Calculated properties

According to HISS, C replacing O, with added H, close to the interface of the a-SiO2/a-InGaZnO4 heterostructure, model no. 2 (3.7 Å into the amorphous InGaZnO4 from interface 1) (remark: one site in one model; a metastable level in HSE06; the glass itself may hold the carrier; includes a wider rearrangement of the stack; the same calculation in HSE06 missed its lab check) has a transition level above valence band of amorphous InGaZnO4 (+2/+1) of 2.65 eV and a transition level above valence band of amorphous InGaZnO4 (+1/0) of 3.08 eV.